First-principles data

We ran r²SCAN ΔSCF on r²SCAN+rVV10 geometries on a C atom (bonded to 2 H, N and C; one of 2 alike) of intact adsorbed SiH3(NEt2) on amorphous HfO2 with 6.7 OH per nm² (coverage 0.84 per nm²) (remark: not checked against measurements; one small patch, and a learned potential made the glass) and found that its core-level C 1s binding-energy shift (relative to C bonded to 2 H, N and C in gaseous SiH3(NEt2)) is -1.00 eV, its initial-state part of the C 1s shift (relative to C bonded to 2 H, N and C in gaseous SiH3(NEt2)) is 0.23 eV and its final-state (screening) part of the C 1s shift (relative to C bonded to 2 H, N and C in gaseous SiH3(NEt2)) is -1.23 eV.